Calculated properties

| compound | space group | case | theory | remark | result |
|---|---|---|---|---|---|
| C (carbon) | Fd3̄m, #227 | V_{C} defect, charge +1, spin 1/2, about C2v symmetry, nucleus: C with 4 C at 1.54 to 1.56 Å, 2.42 Å from the atom with the most spin, mean of 4 alike | r2SCAN on HSE06 geometries | in a test radical the isotropic part was over 25% off the all-electron value | isotropic ¹³C hyperfine coupling a 28.1 MHz; axial ¹³C hyperfine coupling b (A∥ = a + 2b) 3.94 MHz |
| 4H-SiC | P63mc | N on C's site next to a vacancy of Si, 4H polytype, charge 0, spin 3/2, on the hexagonal site of C and the quasi-cubic site of Si, about Cs symmetry, nucleus: C with 4 Si at 1.87 to 1.90 Å, 2.9 Å from the atom with the most spin, mean of 2 alike | HSE06 | a state with opposed spins is lower; not HSE06's ground state | isotropic ¹³C hyperfine coupling a 6.72 MHz; axial ¹³C hyperfine coupling b (A∥ = a + 2b) 1.86 MHz; net spin on the atom (in its Voronoi cell) 0.049 electrons; net s spin on the atom (in its PAW sphere) 0.004 electrons; net p spin on the atom (in its PAW sphere) 0.028 electrons |